Calculated properties

Calculations on an adlayer of AlCl on Rh(111) (1.01 nm² cell) with rev-vdW-DF2 yield an eΦ at an adsorbate coverage of 1.0 per nm² of 5.74 eV, a mean Bader charge per adsorbate at 1.0 per nm² of 1.13 e, an eΦ at an adsorbate coverage of 7.9 per nm² of 5.20 eV, a mean Bader charge per adsorbate at 7.9 per nm² of 1.16 e, an eΦ at an adsorbate coverage of 8.9 per nm² of 5.24 eV and a mean Bader charge per adsorbate at 8.9 per nm² of 1.15 e.

With r2SCAN, we obtain for an O vacancy near the interface of SiO2 on 4H-SiC(11-20) (0.0 Å into the amorphous SiO2 from interface 1, total charge 0, reaction: Si-Si + H2 → Si-H + H-Si) (remark: one path at one site in one model; may include a change elsewhere in the stack; not checked against measurements) a reverse barrier of 1.80 eV.

With r2SCAN, we obtain for an O atom (bonded to 3 Ga; 2.88 Å from the defect) at an O vacancy holding one H (charge -1; as H on metal; the missing O was bonded to 3 Ga; nearest metals Ga at 1.3 Å, Ga at 1.8 Å, Ga at 2.5 Å, Ga at 3.0 Å and Ga at 3.1 Å) in amorphous Ga2O3 (remark: such values missed their lab check; a learned potential made the glass; metals trap two of the electrons, and in HSE06 such forms are almost never as stable as charge +1) a ¹⁷O quadrupole coupling constant (C_Q) of 5.48 MHz and an asymmetry ηQ of the quadrupole coupling tensor of 0.33.

With PBEsol, we obtain for the m-HfO2(-111)-supported Co_3 cluster (bare support) (unreacted with the surface) (remark: the same calculation in r2SCAN+rVV10 missed its lab check; the heaped form may be barely stable, or a saddle) an energy of the heaped or upright form less the flat-lying form of 0.39 eV.

With PBEsol, we obtain for w-GaN with Zn at 6.25% of the metal sites and charge-balancing vacancies at 2.08% of the N sites (stress-free, one quasi-random Ga45Zn3N47 cell, single domain) (remark: not checked against measurements) a piezoelectric coefficient e33 of 0.78 C m⁻², a piezoelectric coefficient e31 of -0.41 C m⁻², a piezoelectric coefficient e15 of -0.29 C m⁻² and an effective piezoelectric stress coefficient e31,f of a clamped film of -0.60 C m⁻².

Calculations on B2 Ca1 Ir2 (Fddd, #70) (r2SCAN structure, axes a < b < c) with r2SCAN with spin–orbit coupling + Boltzmann transport with a constant mean free path (remark: the same calculation in r2SCAN missed its lab check; the mean Hall coefficient's sign depends on the scattering that is assumed; so anisotropic that a polycrystal's value can lie far from the mean) yield an apparent charge-carrier density from the modulus of the mean Hall constant at 295 K of 0.925 ×10²² cm⁻³ and a ratio of Hall mobility to mean free path (in nm) at 295 K of 1.61 cm² V⁻¹ s⁻¹.

Calculations on the etch step (*Si)3SiH + HCl(g) → (*Si)2SiHCl + *SiH (HCl breaking the Si-Si back bond) on Si(111), with one H on each top Si atom (1.15 nm² cell) with r2SCAN+rVV10 yield an interatomic Si-Cl distance in the activated complex (bond made by the reaction) of 2.86 Å, an interatomic Si-H distance in the activated complex (bond made by the reaction) of 1.69 Å, a Cl-H separation at the saddle point (bond broken in the reaction) of 2.00 Å, a Si···Si separation in the transition state, a bond that is broken of 2.78 Å and an ω_imag at the TS, lower bound on its absolute value of 421 cm⁻¹.

With PBE0-D3(BJ), we obtain for gaseous Rh(EtCp)(cod) (cod: 1,5-cyclooctadiene) a dipole moment μ of 0.44 D, an E_HOMO of -5.37 eV, a computed frontier orbital energy gap of 5.13 eV, a zero-point energy (ZPE) of 850.2 kJ mol⁻¹, a standard entropy S° at 298 K of 506 J/(mol K) and a harmonic frequency of the strongest IR band of 3003 cm⁻¹.

With ωB97M-V without VV10//ωB97X-D3(BJ), we obtain for gaseous SiMe2(NHtBu) (name: (tert-butylamido)dimethylsilicon) (remark: not checked against measurements) an electronic contribution to the mean static polarizability of 17.7 Å3.

With scalar-relativistic ωB97M-V, we obtain for an isolated system of one neutral nickel atom and one neutral technetium atom (lowest electronic state found, relative to the separate atoms) (remark: not checked against measurements) an interatomic potential at 1.3 Å of 23.51 eV, an interatomic potential at 1.4 Å of 13.92 eV, an interatomic potential at 1.5 Å of 7.973 eV, an interatomic potential at 1.6 Å of 4.334 eV, an interatomic potential at 1.8 Å of 0.234 eV and an interatomic potential at 2 Å of -1.083 eV.

Calculations on the elementary step CH2NCH2* → CH2NCH* + H* at the Ni/Si-terminated (111) surface of NiSi with optB88-vdW//rev-vdW-DF2 (remark: not checked against measurements) yield a reaction energy for separately adsorbed reactants and products of 0.15 eV.

With transition-state theory on ωB97M-V//r2SCAN+rVV10, we obtain for the etch step (*O)Si(CH3)3 + FNO(g) → (*O)SiF(CH3)2 + CH3(NO)(g) (FNO replacing CH3) on α-cristobalite SiO2(101) with 2.4 OSiMe3 and 2.4 OH per nm² (1.63 nm² cell) (remark: r2SCAN+rVV10 missed its lab check on barriers; a lower path may exist) a log10 of the rate in s⁻¹ at which a free site reacts over the barrier with the gas at 1 Torr, 25 °C of -23.6, a log10 of the rate in s⁻¹ at which a free site reacts over the barrier with the gas at 1 Torr, 250 °C of -13.3, a log10 of the rate in s⁻¹ at which a free site reacts over the barrier with the gas at 1 Torr, 600 °C of -7.6 and a log10 k (k in s⁻¹) at 25 °C, starting from the adsorbed state of -15.0.